According to WC, tetragonal ScPdCuGe2 (I-4m2) (-2.4% biaxial strain in the (001) plane) has an average volume per atom of 16.0 Å³ per atom.